DFT results

We ran CCSD(T) with measured sublimation enthalpies on the reaction Ru(C6H6)(tmm)(g) + 4 NH3(g) → Ru(s) + C6H6(g) + 4 HCN(g) + 7 H2(g) (tmm: trimethylenemethane) and found that its reaction enthalpy at 298 K is 5.30 eV.
We ran r²SCAN on an In atom (neighbours O at 2.05, 2.08, 2.09, 2.11 and 2.30 Å; nearest metal Zn at 3.06 Å; 4.64 Å from the defect) at an O vacancy (charge +1; the missing O was bonded to 2 In, 1 Ga and 1 Zn; nearest metals In at 1.8 Å, In at 2.1 Å, Ga at 2.1 Å, Zn at 2.7 Å and In at 3.1 Å) in amorphous InGaZnO4 (remark: a learned potential made the glass) and found that its l = 0 component of the spin population in the atom's PAW augmentation sphere is 0.006 electrons, its α minus β p-electron population in the atom's PAW sphere is 0.005 electrons and its n_d↑ − n_d↓ in the atom's PAW sphere is 0.002 electrons.
We ran optB88-vdW//r2SCAN+rVV10 on MoCl5 adsorbed on a full inhibitor layer of benzotriazole (bound by benzotriazole + OH* → C6H4N3* + H2O; 2.1 per nm²), less one molecule per cell, on amorphous SiO2 with 4.1×10¹⁴ OH/cm² (1.45 nm² surface unit cell) (remark: not checked against measurements; one patch of a glass that a learned potential made; the reference layer relaxed to a lower form; the slab has a lower form) and found that its molecular ΔE_ads (negative for binding) is -1.09 eV.
When a Ga atom (neighbours O at 1.84, 1.90, 1.93 and 2.03 Å; nearest metal Ga at 3.11 Å; 1.94 Å from the defect) at an O vacancy holding one H (charge 0; as H on metal; the missing O was bonded to 3 Ga; nearest metals Ga at 1.8 Å, Ga at 1.8 Å, Ga at 1.9 Å, Ga at 3.1 Å and Ga at 3.7 Å) in amorphous form of Ga2O3 is calculated with HSE06 on r2SCAN geometries (remark: a learned potential made the glass; this form is never the stable one in HSE06), the l = 0 component of the spin population in the atom's PAW augmentation sphere is 0.003 electrons, the α minus β p-electron population in the atom's PAW sphere is 0.003 electrons and the n_d↑ − n_d↓ in the atom's PAW sphere is 0.001 electrons.
When the reaction Hf(NEtMe)4 → HfC12H32N4(H)* (in which the surface's O-H bond parts, with what it took from the surface in brackets; Hf(NEtMe)4 = tetrakis(ethylmethylamido)hafnium) at a full inhibitor layer of acetic acid (bound by AcOH + OH* → C2H3O2* + H2O; 6.7 per nm²), less one molecule per cell, on amorphous HfO2 with 6.7 OH per nm² (1.19 nm² cell, gas at 10 Pa) is calculated with transition-state theory on ωB97M-V//r2SCAN+rVV10 (remark: not checked against measurements; crowded by its periodic images; one patch of a glass that a learned potential made; with estimated vibrations), the Arrhenius activation energy for reaction from the adsorbed state (250 °C) is 0.79 eV, the log10 k_fwd (k_fwd in s⁻¹, adsorbed reactant) at 250 °C is 5.5 and the log10 of the site-normalized forward reaction rate in s⁻¹ at 250 °C, treating the reaction as irreversible is -3.7.
When Cu segregated to the Σ17 (530)[001] symmetrical tilt grain boundary in body-centered cubic Mo (number of solute atoms per unit GB area = 1.15 nm⁻²) is calculated with GGA-PBEsol (remark: the same calculation in r2SCAN missed its lab check), the lowest segregation energy E_seg,min with respect to the most stable solute site in bulk Mo (negative if bound) is -0.80 eV.
When MoO2Cl2 adsorbed on a full inhibitor layer of acetylacetone (enol) (bound by Hacac → C5H7O2* + ½ H2; 3.4 per nm²), less one molecule per cell, on TiN (100), bare (supercell area 1.78 nm², p_gas = 10 Pa) is calculated with transition-state theory on rev-vdW-DF2//r2SCAN+rVV10 (remark: not checked against measurements; it binds more strongly between the inhibitors; the adsorbed precursor is ionized, so this holds only at about one per cell; with estimated vibrations), the log10(θ) at adsorption-desorption equilibrium for the intact molecule, 400 °C, reactions ignored is -6.9.
We ran HSE06 ΔSCF on r2SCAN+rVV10 geometries on a C atom (bonded to 2 H, O and C; C-O 1.44 Å, C-C 1.51 Å; one of 3 alike) of intact adsorbed Si(OEt)4 on bare Si(100), with buckled dimers (p(2×2)) (coverage 0.85 per nm²) (remark: its lab check passed, but had no case like this; at best metastable, as a reacted form is lower) and found that its C 1s BE (vs. E_vac of the adsorbate-free surface, one-point calibration to experiment) is 292.17 eV.